Q: What does r²SCAN give for orthorhombic MoWPt2Pd2 (space group Pmm2) (SL with (m, n) = (2, 2))?
A: The average nearest-neighbor distance around W (CN = 12) is 2.766 angstrom.

Q: What does r²SCAN give for monoclinic WPt2Pd2 (space group C2/m)?
A: The average nearest-neighbor distance around W (CN = 12) is 2.759 angstrom.

Task: estimate the r²SCAN result for monoclinic WIr2 (space group C2/m).
Answer: average nearest-neighbor distance around W (CN = 12) 2.741 angstrom

Q: What does r²SCAN give for orthorhombic VWB4 (space group Pmma) (SL with (m, n) = (2, 2))?
A: The average nearest-neighbor distance around W (CN = 12) is 2.362 angstrom.